crystal; symmetry; case; measured; method; result
Pb₂CoTiO₆; I4mm; -; -; r²SCAN+U; "density 7.66 g/cm³; energy above competing phases 131 meV/atom; states at Fermi level 0.38 per eV per atom"
Li₂MnSe₂; Pmn2₁; -; -; r²SCAN+rVV10; "density 3.62 g/cm³; energy above competing phases 31 meV/atom; cohesive energy 3.62 eV/atom"
NaMgAlF6; Cm; -; -; DFT-r2SCAN; "density 3.03 g/cm³; cohesive energy 4.97 eV/atom"
CaCu₃O₄; Cmmm; -; -; r²SCAN+rVV10; "density 5.19 g/cm³; energy above competing phases 80 meV/atom; cohesive energy 4.62 eV/atom"
monoclinic LaPt₂Ge₂; P2₁/c; -; -; DFT-r2SCAN; "density 11.47 g/cm³; energy above competing phases -69 meV/atom; cohesive energy 5.66 eV/atom; states at Fermi level 0.38 per eV per atom"
Th₃Ir₂ZnGa₃; P6̄2m; NM calculation; -; DFT-r2SCAN; "density 11.90 g/cm³; cohesive energy 5.47 eV/atom; states at Fermi level 0.373 per eV per atom"
BaCaIrH₅; C2/m; -; -; DFT-r2SCAN; "density 5.55 g/cm³; energy above competing phases 29 meV/atom; cohesive energy 3.53 eV/atom"
tetragonal PbTiO3; P4mm; -; density 7.82 g/cm³ (macedonite, tetragonal perovskite); DFT-r2SCAN; "density 7.60 g/cm³; energy above competing phases -27 meV/atom; cohesive energy 5.75 eV/atom"